According to DFT-r2SCAN, HfIn₂Cl₂Br₄ (space group No. 12) has a relative permittivity εr (electronic contribution, averaged over directions) of 4.266 and an orientationally averaged refractive index in the long-wavelength limit of 2.066.

At the DFT-PBEsol level, PbTlTeCl (space group No. 160) (remark: doubtful) shows a relative permittivity εr (electronic contribution, averaged over directions) of 9.871 and an orientationally averaged refractive index in the long-wavelength limit of 3.142.

At the DFT-PBEsol level, Cs2Ac2Se3S (space group Pm) shows a relative permittivity εr (electronic contribution, averaged over directions) of 4.984 and an orientationally averaged refractive index in the long-wavelength limit of 2.232.

According to DFT-PBEsol, CaLiP (space group No. 129) (remark: doubtful) has a relative permittivity εr (electronic contribution, averaged over directions) of 8.993, an average κL at 300 K of 7.275 W/mK, a κL perpendicular to c at 300 K of 7.854 W/mK, a κL,c(300 K) of 6.117 W/mK, an average lattice thermal conductivity of the isotopically pure crystal at 300 K of 7.531 W/mK and an orientationally averaged refractive index in the long-wavelength limit of 2.999.

According to DFT-r2SCAN, PbMg₂GeP₂As₂ (space group No. 5) (remark: doubtful) has a relative permittivity εr (electronic contribution, averaged over directions) of 10.87 and an orientationally averaged refractive index in the long-wavelength limit of 3.296.

According to r²SCAN+D4, GaInZnSe₃Te (space group No. 1) has a relative permittivity εr (electronic contribution, averaged over directions) of 7.164 and an orientationally averaged refractive index in the long-wavelength limit of 2.677.

According to DFT-PBEsol, SnSrK₂Te₄ (space group No. 121) (uniaxial [100] strain of -1.5%) (remark: doubtful) has a relative permittivity εr (electronic contribution, averaged over directions) of 7.504 and an orientationally averaged refractive index in the long-wavelength limit of 2.739.

At the DFT-PBEsol level, BaWSe4 (space group I41/amd) (remark: doubtful) shows a relative permittivity εr (electronic contribution, averaged over directions) of 5.957 and an orientationally averaged refractive index in the long-wavelength limit of 2.441.